Simulation summary

formula	symmetry	system	functional	volume per atom [Å3/atom]
LaCuC2	No. 38	-	r²SCAN	14.5
Pb2GeSiTe8	No. 12	-	r²SCAN	34.9
GaGeBi	No. 166	-	optPBE-vdW	30.6
Ga4AlN4As	No. 119	pressurized to 20 GPa	rev-vdW-DF2	11.9